First-principles data

| formula | space group | functional | formation energy from the elements [eV atom⁻¹] | experiment |
|---|---|---|---|---|
| CsAs4O6F | P6/mmm | optB86b-vdW | -1.49 | - |
| sodium ferrate (Na₂FeO₄) | Cmcm, #63 | r2SCAN+U | -1.31 | Na2FeO4 (phase not stated): formation enthalpy -251 kcal/mol |
| HfTaN₂ | R3̄m, #166 | r2SCAN meta-GGA | -1.44 | - |
| RbSiN₂H | Cmce, #64 | r2SCAN+rVV10 | -0.80 | - |
| SrY₂IrPt | Pmmn, #59 | r2SCAN+rVV10 | -0.81 | - |
| NiCuSi | Pnma | r2SCAN meta-GGA | -0.23 | - |
| ZrSnO₄ | P2/c, #13 | r2SCAN meta-GGA | -2.77 | - |
| Sc6TeO12 | R-3 | r2SCAN meta-GGA | -3.33 | - |
| TiOF2 | C2 | r2SCAN+rVV10 | -3.58 | - |
| KSiBO₄ | P6̄, #174 | r2SCAN meta-GGA | -2.70 | - |
| CaZn₂₆OS₂₆ | P1, #1 | r2SCAN meta-GGA | -1.04 | - |
| potassium hexachlorotitanate (K₂TiCl₆) | P3̄1m, #162 | r2SCAN+rVV10 | -2.06 | K2TiCl6 (Fm-3m): formation enthalpy -1747 kJ/mol, or -2.012 eV/atom |